DFT results

## InGaZnO4 (P2/m), Sn on In's site next to a vacancy of In, with its cations ordered, in its lowest form at each charge
HSE06 results
remark: not checked against measurements
change in defect formation energy at -1.5% volumetric strain under hydrostatic deformation, charge state -2, Fermi level at the VBM: -27 meV
change in defect formation energy at +1.5% volumetric strain under hydrostatic deformation, charge state -2, Fermi level at the VBM: 17 meV
change in defect formation energy at -2% biaxial strain in the (001) plane for charge state -2, with the Fermi level at the VBM: -125 meV
change in defect formation energy at +2% biaxial strain in the (001) plane for charge state -2, with the Fermi level at the VBM: -6 meV
ΔEf (q = -2, EF = E_VBM) at -1% strain under uniaxial stress along [100]: -18 meV
ΔEf (q = -2, EF = E_VBM) at +1% strain under uniaxial stress along [100]: 7 meV